DFT results

At the DFT-r2SCAN level, Co3Ni2Ir6 (space group P-1) shows a NN Co–Ir separation of 2.53 Å, a NN Ni–Ir separation of 2.56 Å, a shortest Co–Co bond length of 2.60 Å and a shortest Ir–Ir bond length of 2.61 Å.